DFT results

We ran r2SCAN on cubic ZrHf3CN3 in Pm-3m, No. 221 (under biaxial strain of +0.8% in the (110) plane) and found that its average DOS within approximately ±0.2 eV of the Fermi level is 0.272 states/eV per atom, its ΔE vs. the undeformed cell is 2.712 meV/atom and its mean in-plane normal stress in the tension-positive convention is 4.458 GPa. We ran r2SCAN on rhombohedral Cu3Mg2S4Te in R3m, No. 160 (-1.5% [0001] uniaxial strain) and found that its average DOS within approximately ±0.2 eV of the Fermi level is 0.665 states/eV per atom, its ΔE vs. the undeformed cell is 1.416 meV/atom and its σ (uniaxial, tension positive) is -1.342 GPa.